With SevenNet-0 (machine-learned potential), we obtain for ordered Ge0.1Si0.9 [R3m] a minimum optical phonon frequency ω_min at the Γ point (imaginary modes negative) of 73.01 cm⁻¹.